Simulation summary

Compound & Symmetry & Case & Method & Remark & Result \\
\hline
Mn-segregated Cu(111)/wz-AlN(000-1) coincidence interface, N-terminated & - & 1 solute per 0.72 nm², 13:9 surface unit cell match, twist angle 13.9°, AlN strain -2.2% and -2.2% & DFT (r2SCAN) & this method missed its lab check; an idealized interface, with no sites tried inside the AlN; the fracture surfaces are metastable; the conductor would break within itself first & Rice-Wang change in work of separation per solute atom, solute on the Cu fracture surface (negative if embrittling) 0.60 eV; segregation-induced change in ideal work of fracture per unit area, solute ending up on the Cu fracture surface 0.13 J m-2 \\
hafnon (hafnium silicate) & - & complex formed by N on the O site and a missing O atom, charge +1, atom: Hf with 6 O at 2.03 to 2.27 Å and 1 N at 2.15 Å, 2.2 Å from the defect & PBEsol ΔSCF on r2SCAN geometries & such values missed their lab check, which had only other elements; the frozen core may make Hf's shifts 10 to 20% too large & Hf 4f core-level shift relative to the perfect crystal 0.02 eV \\
BN (boron nitride) & F-43m & (110) antiphase boundary, laterally displaced from the ideal geometry, in-plane biaxial strain ε = −2% & LDA on r2SCAN geometries & not checked against measurements & fault energy per unit area 6321 mJ/m² \\
fluorine substituting for oxygen in amorphous indium gallium zinc oxide (In:Ga:Zn = 1:1:4) & - & mean over sites, Fermi level at the conduction band minimum, against ½F2 and ½O2 & HSE06 (relaxed in HSE06) & a learned potential made the glass; not checked against measurements; some of its traps are shallow in r2SCAN, and may ionise in a larger cell & formation energy in charge state -1 0.66 eV \\
Mo(110)-(2×1)-O (θ = 1/2, 3-fold hollow sites) & - & surface Mo atom (bonded to H, O and 10 Mo; 1.2 Å below the adsorbate-free surface's top heavy atom) beside reacted CF3COOH (split into C2F3O2 (on Mo) and H (on Mo)), coverage = 0.89/nm2 & r2SCAN ΔSCF on r2SCAN+rVV10 geometries & its lab check passed, but had no case like this; other products may be lower & Mo 3d5/2 core-level binding energy relative to EF (calibrated against one experimental peak) 228.11 eV; ΔBE(Mo 3d5/2) vs. the substrate peak 0.22 eV; Mo 3d5/2 initial-state shift vs. the substrate line 0.32 eV; ΔBE_final(Mo 3d5/2) vs. substrate peak -0.10 eV \\
bare Si(100) in the p(2×2) buckled-dimer reconstruction & - & surface Si atom (bonded to 3 Si, and to I of the adsorbate; 0.5 Å below the adsorbate-free surface's top heavy atom) beside intact adsorbed SiI4, coverage = 0.85/nm2 & PBEsol ΔSCF on r2SCAN+rVV10 geometries & its lab check passed, but had no case like this; at best metastable, as a reacted form is lower & binding energy Eb of the silicon 2p3/2 level with respect to the vacuum level of the surface without adsorbates (calibrated to one measured line) 104.86 eV; ΔBE(Si 2p3/2) vs. the substrate peak 0.52 eV \\
free-standing brookite TiO2(100) slab with 8 cation layers & - & orientation given in the axes of a 9.2 × 5.4 × 5.1 Å cell, both faces clean & PBEsol on r2SCAN+rVV10 geometries & not checked against measurements; these methods wrongly put other TiO2 phases below rutile & energy relative to bulk rutile (P42/mnm) 177.7 meV per cation; E_rel of the parent bulk (ref. bulk rutile, P42/mnm) -41.9 meV per cation \\
CuAu-I ordered In0.5Ga0.5As & - & In antisite on the As site, total magnetic moment 1 μB for q = +1 and 0 μB for q = 0 & DD-r2SCAN & - & configuration coordinate displacement ΔQ for the +1/0 transition 4.38 amu^½ Å; maximum atomic displacement between charge states +1 and 0 0.21 Å \\
free-standing monolayer 1H-WSe2 with one W vacancy & - & in a periodic sheet of 80 atoms & r2SCAN+rVV10 & - & highest filled level relative to the vacuum (upper face) -5.15 eV; lowest empty level relative to the vacuum (upper face) -4.73 eV \\
elementary step CH2NH* + * → CH2* + NH* on tetragonal MoSi2(112) with Si termination & - & - & RPBE//rev-vdW-DF2 & not checked against measurements & energy of reaction with all species adsorbed separately -0.49 eV \\
gaseous MoHBr3 & - & - & ωB97M(2)//PBE0-D3(BJ) & - & broken-symmetry singlet–triplet energy difference, E(BS singlet) − E(triplet) 34.1 kJ mol⁻¹ \\
C (carbon) & Fd-3m & cleavage along the (110) plane, cleaved between atomic layers spaced 1.26 Å apart & DFT (r2SCAN) & - & energy per unit area to pull the two half-crystals rigidly apart by 1.05 Å 11.022 J m-2; energy per unit area to pull the two half-crystals rigidly apart by 1.4 Å 12.924 J m-2; energy per unit area to pull the two half-crystals rigidly apart by 1.9 Å 13.710 J m-2; energy per unit area to pull the two half-crystals rigidly apart by 2.6 Å 13.974 J m-2; energy per unit area to pull the two half-crystals rigidly apart by 3.6 Å 14.052 J m-2; unrelaxed cleavage energy at full separation 14.055 J m-2 \\
substitutional Rh on the Zr site in amorphous ZrB2 & - & arithmetic mean over sites & PBEsol on r2SCAN geometries & not checked against measurements; a learned potential made the glass; sites were chosen for an easy hop of the host's atom & Em into a neighbouring V_Zr 1.42 eV \\
wurtzite AlN with Zn on 12.5% of the cation sites and W on 4.17% of the cation sites & - & stress-free, one quasi-random Al40Zn6W2N48 cell & DFT (PBEsol) & the same calculation in r2SCAN+rVV10 missed its lab check & thickness-extensional coupling factor squared, k_t² 8.0 % \\
amorphous Si3N4 with 4.3×10¹⁴ cm⁻² NH2 and 4.3×10¹⁴ cm⁻² NH & - & reaction [C2F3O2]* + Hf(NMe2)4 → NMe2* + [C2F3O2]Hf(NMe2)3 (Hf(NMe2)4 = tetrakis(dimethylamido)hafnium) at a full inhibitor layer of CF3COOH (bound by CF3COOH + NH2* → C2O2F3* + NH3; 3.4 per nm²), surface cell area 1.16 nm², p = 10 Pa & transition-state theory on r2SCAN+rVV10 & not checked against measurements; an unconfirmed saddle; its edge-sharing tetrahedra may be unusually reactive; one patch of a glass that a learned potential made; the slab has a lower form; with estimated vibrations & common logarithm of the net per-site reaction rate in s⁻¹ at 150 °C, competition from other reactions ignored -28.1; common logarithm of the net per-site reaction rate in s⁻¹ at 250 °C, competition from other reactions ignored -23.8; common logarithm of the net per-site reaction rate in s⁻¹ at 350 °C, competition from other reactions ignored -21.0 \\
gaseous (SiF3)2O & - & name: hexafluorodisiloxane & PBE0-D3(BJ)//ωB97X-D3(BJ) & not checked against measurements; the ion is at best metastable & vertical detachment energy of the anion 2.91 eV \\